DFT results

Calculations on a H–F defect pair (H_i–F_O) in monoclinic hafnium oxide in P21/c, #14 (on O bonded to 3 Hf at 2.08 Å on average, magnetization 0 μB per cell at charge +2 and 1 μB per cell at charge +1) with HSE06 hybrid DFT (remark: one charge is never the lowest (negative U); the pair isn't bound at some charges; the host also self-traps holes; such values missed their lab check) yield a PL FWHM (0 K, hole capture, initial charge +1) of 0.54 eV.